{"formula": "half-Heusler magnesium silver antimonide", "xc": "PBEsol", "length of lattice vector a [Å]": 6.471, "density ρ [g/cm^3]": 6.224, "avg. NN distance rNN [Å]": 2.802, "d_min(Sb–first shell) [Å]": 2.802, "longest Sb–neighbour distance in the first coordination sphere [Å]": 2.802}